We ran r2SCAN on a self-localized hole in β-TeO3 and found that its energy gain of the trapped state over the delocalized state is 0.48 eV, its E_t − E_v is 1.44 eV, its lattice deformation energy is 0.96 eV and its hopping activation energy E_a is 0.16 eV.

When a self-localized hole in Bi2O2(SeO4) (Ccce) is calculated with r2SCAN, the energy gain of the trapped state over the delocalized state is 0.65 eV, the E_t − E_v is 2.21 eV and the lattice deformation energy is 1.56 eV.